Calculated properties

Formula; Symmetry; Method; Interband ε2 averaged over 800–2500 nm
Ca2MgZn3Ge4; P-4m2; r²SCAN; 11
Hf₄GaC₂P; P-6m2; r²SCAN; 17
Zr₂Pd₂Ag₂InAl; P-4m2; r²SCAN; 27
Ni₃IrSb₈; P2/m; r²SCAN; 27
Y₆SnP₃S₂; C2/m; r²SCAN; 9.3
LaSc₅Ru₆; Immm; r²SCAN; 48
Ni₅CuAl₆; Cmmm; r²SCAN; 11
La2Ir4AuAs3; P-4m2; r²SCAN; 27
Ni₂RhSb₆; P-31m; r²SCAN; 27
Pt₁₂Sn₃Bi; P4/mmm; r²SCAN; 20
BaAu7Ge2; Cmmm; r²SCAN; 31
Eu2AuGe3; Fmmm; r²SCAN; 23
Ba₂Pd₃Ag; R-3m; r²SCAN; 21
Rh₂IrTe₆; C2/m; r²SCAN; 20
VRh₃Zn₂; Cmmm; r²SCAN; 34
V3WRu2; Cmmm; r²SCAN; 65
La₂Ir₄InSn₃; P-4m2; r²SCAN; 31
Zr₅Sn₃; P6₃/mcm; r²SCAN; 27
BaBi2As2; R-3m; r2SCAN+rVV10; 24
CuAg₅Zn₂; Amm2; r²SCAN; 23
Sc8GeP3Se4; R-3m; r²SCAN; 3.4
Sn₃P₄; C2/m; r²SCAN; 16
Mg₆SnBi₂; Immm; r2SCAN+rVV10; 5.9
NiAl2Si2; Immm; r²SCAN; 17
MgNiSn₂; Cmmm; r²SCAN; 25
SrAg8Al4; I4/mmm; r²SCAN; 43
Y₂ScNi; Pnma; r²SCAN; 34
Sc5SnTe5; C2/m; r2SCAN+rVV10; 7.8
Ba₂InBiP; P2₁/m; r2SCAN+rVV10; 5.0
K2CdTl3; Cm; r²SCAN; 24
Pd₉PtGa₂; P4/mmm; r²SCAN; 66
ScCoB₄; Pbam; r²SCAN; 27